First-principles data

formula, space group, case, method, remark, result
MgTa2O6, P42/mnm, Cr on Mg's site, r2SCAN with HSE06 band edges, -, ε(+/0) − Ev 3.95 eV; Ec − ε(+/0) 0.45 eV
SrSnSi3O9, P-6c2, Gd on Sr's site, HSE06, 4f levels left out, ε(+/-) − Ev 4.52 eV; Ec − ε(+/-) 1.21 eV
orthorhombic Ba1 Cu1 Sc1 Se1 Te2, Cmcm, fluorine replacing tellurium (F_Te), DD-RSH-CAM, -, ε(+/0) − Ev 1.21 eV; Ec − ε(+/0) 0.02 eV
AgNb(PO4)2, C2/m, W on Nb's site, DD-RSH-CAM, -, ε(+/0) − Ev 2.22 eV; Ec − ε(+/0) 2.75 eV; ε(0/-) − Ev 3.67 eV; Ec − ε(0/-) 1.30 eV
orthorhombic Ag1 Ba1 La1 S1 Se2, Cmcm, nitrogen replacing selenium (N_Se), r2SCAN+rVV10 with HSE06 band edges, further charges may be stable, ε(0/-) − Ev 0.70 eV; Ec − ε(0/-) 1.61 eV
monoclinic HfO2, P21/c, Mg on Hf's site next to Sn on Hf's site, HSE06, the host may rearrange around Mg_Hf–Sn_Hf(+2); the host may rearrange around Mg_Hf–Sn_Hf(+1); a lower state of Mg_Hf–Sn_Hf(+1) may be missing, ε(2+/+) − Ev 0.16 eV; Ec − ε(2+/+) 5.53 eV
tetragonal ordered CdSn0.5Si0.5As2, I-4, missing tin atom (v_Sn), r2SCAN+rVV10 with HSE06 band edges, further charges may be stable, ε(2+/0) − Ev 0.29 eV; Ec − ε(2+/0) 0.62 eV
low quartz (SiO2), -, fluorine-aluminum pair (F_O–Al_Si), r²SCAN, -, ε(+/0) − Ev -0.19 eV; ε(0/2-) − Ev 5.85 eV